Formula	Symmetry	System	Theory	Result
MgCu3	Pm-3m	-	G0W0@r2SCAN	G0W0 electron lifetime at 2 eV 11.0 fs; inelastic mean free path (IMFP) of 2 eV electrons from G₀W₀ 13.5 nm; inelastic mean free path (IMFP) of 5 eV electrons from G₀W₀ 2.9 nm; G0W0 hole lifetime at 2 eV 22.8 fs; inelastic mean free path (IMFP) of 2 eV holes from G₀W₀ 4.4 nm
HfGe	Cmcm	-	G0W0@r2SCAN	G0W0 electron lifetime at 2 eV 11.2 fs; inelastic mean free path (IMFP) of 2 eV electrons from G₀W₀ 7.0 nm; inelastic mean free path (IMFP) of 5 eV electrons from G₀W₀ 1.1 nm; G0W0 hole lifetime at 2 eV 10.6 fs; inelastic mean free path (IMFP) of 2 eV holes from G₀W₀ 4.4 nm
LuTaC2	R-3m	-	G0W0@r2SCAN	G0W0 electron lifetime at 2 eV 14.7 fs; inelastic mean free path (IMFP) of 2 eV electrons from G₀W₀ 8.8 nm; inelastic mean free path (IMFP) of 5 eV electrons from G₀W₀ 2.3 nm; G0W0 hole lifetime at 2 eV 10.5 fs; inelastic mean free path (IMFP) of 2 eV holes from G₀W₀ 4.8 nm
ScIn4S7	C2/m	start: r²SCAN	G0W0@r2SCAN	G0W0 electron lifetime at 2 eV 1.6 fs; inelastic mean free path (IMFP) of 2 eV electrons from G₀W₀ 0.3 nm; G0W0 hole lifetime at 2 eV 9.3 fs; inelastic mean free path (IMFP) of 2 eV holes from G₀W₀ 1.6 nm; inelastic mean free path (IMFP) of 5 eV electrons from G₀W₀ 0.7 nm
Cu4Zn3Ga	R-3m	start: r²SCAN	G0W0@r2SCAN	G0W0 electron lifetime at 2 eV 24.4 fs; inelastic mean free path (IMFP) of 2 eV electrons from G₀W₀ 24.0 nm; G0W0 hole lifetime at 2 eV 21.0 fs; inelastic mean free path (IMFP) of 2 eV holes from G₀W₀ 16.2 nm; inelastic mean free path (IMFP) of 5 eV electrons from G₀W₀ 5.1 nm
LiMg2Bi2	P-3m1	-	G0W0@r2SCAN	G0W0 electron lifetime at 2 eV 22.8 fs; inelastic mean free path (IMFP) of 2 eV electrons from G₀W₀ 11.0 nm; inelastic mean free path (IMFP) of 5 eV electrons from G₀W₀ 1.7 nm; G0W0 hole lifetime at 2 eV 1.5 fs; inelastic mean free path (IMFP) of 2 eV holes from G₀W₀ 1.0 nm
V3C2P	P63/mmc	start: r²SCAN	G0W0@r2SCAN	G0W0 electron lifetime at 2 eV 2.5 fs; inelastic mean free path (IMFP) of 2 eV electrons from G₀W₀ 0.5 nm; G0W0 hole lifetime at 2 eV 5.3 fs; inelastic mean free path (IMFP) of 2 eV holes from G₀W₀ 2.5 nm; inelastic mean free path (IMFP) of 5 eV electrons from G₀W₀ 0.4 nm
HfNbC2	R-3m	-	G0W0@r2SCAN	G0W0 electron lifetime at 2 eV 8.0 fs; inelastic mean free path (IMFP) of 2 eV electrons from G₀W₀ 4.6 nm; inelastic mean free path (IMFP) of 5 eV electrons from G₀W₀ 1.5 nm; G0W0 hole lifetime at 2 eV 13.9 fs; inelastic mean free path (IMFP) of 2 eV holes from G₀W₀ 10.5 nm
In3Sn3Sb2	P-4m2	start: r²SCAN	G0W0@r2SCAN	G0W0 electron lifetime at 2 eV 14.3 fs; inelastic mean free path (IMFP) of 2 eV electrons from G₀W₀ 8.0 nm; G0W0 hole lifetime at 2 eV 5.4 fs; inelastic mean free path (IMFP) of 2 eV holes from G₀W₀ 2.4 nm; inelastic mean free path (IMFP) of 5 eV electrons from G₀W₀ 2.2 nm
CuAlSi	P6_3/mmc	-	G0W0@r2SCAN	G0W0 electron lifetime at 2 eV 9.9 fs; inelastic mean free path (IMFP) of 2 eV electrons from G₀W₀ 11.1 nm; inelastic mean free path (IMFP) of 5 eV electrons from G₀W₀ 3.1 nm; G0W0 hole lifetime at 2 eV 11.9 fs; inelastic mean free path (IMFP) of 2 eV holes from G₀W₀ 10.2 nm
VGe2	I4/mmm	-	G0W0@r2SCAN	G0W0 electron lifetime at 2 eV 6.4 fs; inelastic mean free path (IMFP) of 2 eV electrons from G₀W₀ 2.1 nm; inelastic mean free path (IMFP) of 5 eV electrons from G₀W₀ 1.4 nm; G0W0 hole lifetime at 2 eV 4.7 fs; inelastic mean free path (IMFP) of 2 eV holes from G₀W₀ 3.5 nm
Sn2As3	R-3m	-	G0W0@r2SCAN	G0W0 electron lifetime at 2 eV 7.9 fs; inelastic mean free path (IMFP) of 2 eV electrons from G₀W₀ 8.8 nm; inelastic mean free path (IMFP) of 5 eV electrons from G₀W₀ 2.2 nm; G0W0 hole lifetime at 2 eV 10.7 fs; inelastic mean free path (IMFP) of 2 eV holes from G₀W₀ 9.8 nm